With r2SCAN+rVV10, we obtain for Ti₂VS₆ [P1̄] an exfoliation energy of 22.0 meV Å⁻², an E_exf per atom of 72 meV per atom, an exfoliation energy E_exf referenced to a more stable stacking sequence of 22.2 meV Å⁻² and a monolayer IP of 6.05 eV.
With r2SCAN+rVV10 with HSE06 band edges, we obtain for Se_{Cd} in CdZn₃Se₄ [Amm2] (remark: further charges may be stable) an unpaired electron count at charge +2 of 0.00, an unpaired electron count at charge +1 of 1, an unpaired electron count at charge 0 of 0.00 and an unpaired electron count at charge -2 of 0.00.